Q: What does G₀W₀@r2SCAN give for TlBi intermetallic (P4/mmm)?
A: The inelastic lifetime τ of 2 eV electrons in the G0W0 approximation is 11.9 fs, the electron IMFP at 2 eV (G0W0) is 12.6 nm, the electron IMFP at 5 eV (G0W0) is 2.1 nm, the G0W0 quasiparticle lifetime of holes 2 eV below the Fermi level is 4.9 fs and the inelastic mean free path (IMFP) of 2 eV holes from G₀W₀ is 4.5 nm.